Simulation summary

| Formula | Symmetry | System | Functional | Remark | Result |
|---|---|---|---|---|---|
| zircon-type hafnium(IV) silicate | - | P_Si, charge -2, spin 1/2, about C1 symmetry | r2SCAN on HSE06 geometries | this charge is never the stable one | summed spin population Σρ(Hf) 0.07 electrons; summed spin population Σρ(O) 0.38 electrons; summed spin population Σρ(P) 0.51 electrons; summed spin population Σρ(Si) 0.04 electrons |
| monoclinic hafnium(IV) oxide | P21/c, monoclinic | Ni_i, charge +3, spin 1/2, about C1 symmetry | DD-PBE0 on HSE06 geometries | - | summed spin population Σρ(Hf) 0.00 electrons; summed spin population Σρ(Ni) 0.93 electrons; summed spin population Σρ(O) 0.06 electrons |
| HfZrO4 | Pc | Ti on Hf's site, polar orthorhombic phase, Hf and Zr in alternate (001) planes, charge +2, spin 1, about C1 symmetry | PBEsol on HSE06 geometries | a lower, rearranged state exists | summed spin population Σρ(Hf) -0.01 electrons; summed spin population Σρ(O) 2.09 electrons; summed spin population Σρ(Ti) -0.04 electrons; summed spin population Σρ(Zr) -0.03 electrons |